Within PET-OMAD-S+D3(BJ) (machine-learned potential), Ti2Sn3S7Se3 (P3m1) (uniaxial ε_[11-20] = +1.5%, ε_⊥ = 0) (remark: without LO-TO splitting) is found to have an ω_max(Γ) of 362 1/cm.
Within PET-OMAD-S (machine-learned potential), the Cu-Zn compound Cu3Zn (I4/mmm) is found to have a V/N of 11.8 Å³ per atom.
Within GGA-PBEsol, Ag3TaTe4 (P-43m) (remark: without LO-TO splitting) is found to have an ω_max(Γ) of 199 1/cm.
OsOBr2 (Immm) (at the lattice parameters of OsOCl2) was studied in rVV10, where its minimum optical phonon frequency ω_min at the Γ point (imaginary modes negative) equals 99.98 1/cm.